Computed values

An In atom (bonded to 6 O; 2.81 Å from the defect) at an O vacancy holding two H (charge +2; as one H on metal and a hydroxyl; the missing O was bonded to 3 In and 1 Zn; nearest metals In at 2.1 Å, In at 2.1 Å, In at 2.6 Å, Zn at 2.7 Å and Ga at 3.2 Å) in InGaZnO$_{4}$ (amorphous, quench rate = 3 K/ps) was studied in DFT (r2SCAN) (remark: such values missed their lab check, which had only other elements; a learned potential made the glass), where its C_Q(¹¹⁵In) equals 168 MHz and its EFG asymmetry parameter η equals 0.70.